{"formula": "amorphous SiO2 surface with an OH density of 4.1 nm⁻²", "case": "MoO2Cl2 adsorbed on a full inhibitor layer of aniline (bound by aniline + OH* → C6H6N* + H2O; 3.4 per nm²), 1.45 nm² cell", "xc": "transition-state theory on ωB97M-V//r²SCAN+rVV10", "remark": "not checked against measurements; one patch of a glass that a learned potential made; the slab has a lower form; with estimated vibrations", "Arrhenius activation energy of molecular desorption (400 °C) [eV]": 0.48, "log10 of the rate constant of molecular desorption in s⁻¹ (250 °C)": 11.7, "log10 of the rate constant of molecular desorption in s⁻¹ (400 °C)": 12.8}
{"formula": "Hf0.5Zr0.5O2-on-SiO2 dielectric stack on the (001) surface of silicon", "case": "Si atom (bonded to 4 O at 1.60 to 1.68 Å; 2.6 Å into the amorphous SiO2 from the SiO2/Hf0.5Zr0.5O2 interface nearest the channel's lower face) in a stack", "xc": "HSE06", "remark": "one small model of the interface", "intrinsic-atomic-orbital (IAO) charge of Si (ground state) [e]": 1.83}
{"formula": "SrAu3In3", "sg": "Pmmn", "case": "r2SCAN structure, axes a < b < c", "xc": "r²SCAN + Boltzmann transport with a constant mean free path", "remark": "this method missed its lab check", "apparent carrier density from the size of the mean Hall coefficient at 295 K [×10²² cm⁻³]": 4.01, "Hall mobility at 295 K per nm of mean free path [cm²/(V s)]": 0.863}
{"formula": "HfZrO4", "sg": "Pc", "case": "Y atom occupying a Zr lattice site (Y_Zr), polar orthorhombic phase, Hf and Zr in alternate (001) planes, charge -1, atom: Y with 7 O at 2.15 to 2.35 Å, part of the defect", "xc": "HSE06 ΔSCF on r²SCAN geometries", "remark": "such values missed their lab check, which had only other elements", "core-level Y 3d binding-energy shift (relative to Y on Hf's site at charge -1) [eV]": 0.02}
{"formula": "gaseous Ni(MeCp)2", "case": "name: bis(methylcyclopentadienyl)nickel", "xc": "B2GP-PLYP-D3(BJ)//ωB97X-D3(BJ)", "remark": "this method's mean absolute error is over its lab check's limit; spin-contaminated", "adiabatic ionization energy [eV]": 6.15}
{"formula": "polar Pca2₁ phase of HfO2 with 3.12 cat.% Al and 3.12 cat.% Nb", "case": "stress-free, one quasi-random Hf30AlNbO64 cell, single domain, axis 1 the long one and 3 along the polarization as counted from fluorite", "xc": "LDA", "remark": "not checked against measurements", "elastic constant C11 [GPa]": 410, "elastic constant C22 [GPa]": 411, "elastic constant C33 [GPa]": 402, "elastic constant C23 [GPa]": 138, "elastic constant C13 [GPa]": 126, "elastic constant C12 [GPa]": 161}
{"formula": "gas-phase reaction [GaCl2(OAc)]2 → 2 GaCl2(OAc)", "xc": "ωB97M(2)//PBE0-D3(BJ)", "remark": "not checked against measurements", "dissociation enthalpy at 298 K [kJ/mol]": 103.3}
{"formula": "Ga,F-codoped t-ZrO2 (P42/nmc) with 6.25% Ga on the cation sublattice and 3.12% F on the anion sublattice", "case": "stress-free, one quasi-random Zr30Ga2O62F2 cell", "xc": "PBEsol", "remark": "not checked against measurements", "shortest edge of the pseudocubic cell [Å]": 5.066, "middle edge of the pseudocubic cell [Å]": 5.067, "longest edge of the pseudocubic cell [Å]": 5.200}
{"formula": "Heusler YAu2In", "case": "r2SCAN structure", "xc": "r²SCAN + Boltzmann transport with a constant mean free path", "remark": "not checked against measurements", "transverse orbital magnetoresistance Δρ/ρ (averaged over three axes, with field times mean free path at 100 T nm) [%]": 1.6, "transverse orbital magnetoresistance Δρ/ρ (averaged over three axes, with field times mean free path at 1000 T nm) [%]": 47, "longitudinal orbital magnetoresistance Δρ/ρ (averaged over three axes, with field times mean free path at 100 T nm) [%]": 1.1, "longitudinal orbital magnetoresistance Δρ/ρ (averaged over three axes, with field times mean free path at 1000 T nm) [%]": 17}
{"formula": "platinum cluster (n = 4) on a bare monoclinic-phase HfO2(-111) substrate", "case": "unreacted with the surface", "xc": "r²SCAN+rVV10", "remark": "this method missed its lab check", "energy of the heaped or upright form less the flat-lying form [eV]": -0.63}
{"formula": "an isolated pair of neutral V and Ir atoms", "case": "lowest electronic state found, head-on collision, by centre-of-mass energy", "xc": "scalar-relativistic LDA", "remark": "not checked against measurements; lacks spin-orbit coupling, which matters here", "distance of closest approach (at 1 eV) [Å]": 1.504, "distance of closest approach (at 3 eV) [Å]": 1.470, "distance of closest approach (at 10 eV) [Å]": 1.385, "distance of closest approach (at 30 eV) [Å]": 1.249, "distance of closest approach (at 100 eV) [Å]": 1.047}
{"formula": "gas-phase reaction In(iPr-fmd)3 + NH3 → In(NH2)(iPr-fmd)2 + HiPr-fmd", "case": "iPr-fmd: N,N'-diisopropylformamidinato", "xc": "PBE0-D3(BJ)", "magnitude of the transition state's imaginary frequency [cm-1]": 747, "N-H distance in the transition state (breaking bond) [Å]": 1.355, "In-N distance in the transition state (breaking bond) [Å]": 3.392, "N-H distance in the transition state (forming bond) [Å]": 1.208, "In-N distance in the transition state (forming bond) [Å]": 2.185}